Computed values

Formula	Case	Functional	Remark	Average energy of the next-to-lowest majority-spin V d band within the conduction band, from the valence band edge [eV]	Bottom of the second-lowest majority-spin vanadium d level in the conduction band above the valence band edge [eV]	Upper band edge of the 2nd-lowest V d level (majority spin) in the CB above the VB edge [eV]	Filling of the second-lowest majority-channel V d resonance in the conduction band [%]	Localisation on V of the next-to-lowest majority-spin V d level in the conduction band [%]
V-doped β-Ga2O3 (C2/m, 8.33% of Ga sites substituted, 3.2×10²¹ cm⁻³)	uncharged dopants in a regular array, each next to 6 oxygen atoms, r2SCAN lattice as before doping, SOC ignored	HSE06 on r2SCAN geometries	not checked against measurements	7.22	6.61	7.67	0.0	58